Simulation summary

a-SiO2 terminated by OH at an areal density of 4.1 nm⁻², band of the bend of OH bonded to Si (mixed with the Si-O stretch of OH bonded to Si; 3 modes per cell) at the reacting site after the step O-H* + O-HfBr3* → (O)2HfBr2* + HBr (earlier: HfBr4 binds at O-H and loses Br as HBr), 1.5 nm² cell; rev-vdW-DF2 (remark: not checked against measurements; one small patch, and a learned potential made the glass; the product may have lower forms; less sure, as it couples to atoms that were held); infrared intensity (per cell, field normal to the surface) 82 km/mol